Calculated properties

Compound & System & Functional & Remark & dTS(H–S) of the bond formed in the reaction [angstrom] & dTS(O–H) of the bond cleaved in the reaction [angstrom] & dTS(S–Si) of the bond cleaved in the reaction [angstrom] & dTS(S–Ti) of the bond cleaved in the reaction [angstrom] & Lower bound on ν_imag of the transition state [cm⁻¹] & Zero-point vibrational energy (ZPVE) correction to the transition-state energy vs separated reactants [eV] \\
\hline
bare C54 TiSi2(001) surface & reaction C4H9S* + H2O → BuSH + OH* at a full inhibitor layer of butanethiol (bound by BuSH → C4H9S* + H*; 5.1 per nm²), lateral cell area: 1.57 nm² & r2SCAN+rVV10 & the slab has a lower form & 1.72 & 1.13 & 3.12 & 2.52 & 337 & -0.03 \\